rev-vdW-DF2//r2SCAN+rVV10 run on SiCl4 adsorbed on aminated monoclinic HfO2(001), with 3.8 bridging NH2 and 3.8 bridging OH per nm², coverage 0.95 per nm², intact (remark: not checked against measurements; the surface is metastable, as it has a lower form) finished: adsorption energy (negative if bound) = -1.05 eV